MoTi2Ta2P5 [P-6m2] by PET-OMat-S (machine-learned potential) -> bulk modulus B 165 GPa